Calculated properties

When Cu2IBr4 (P1, no. 1) is calculated with r²SCAN+rVV10, the net magnetization is 0.1 μB/atom.

When NiPd2Pt5 (I4/mmm, no. 139) is calculated with r2SCAN, the net magnetization is 0.3 μB/atom.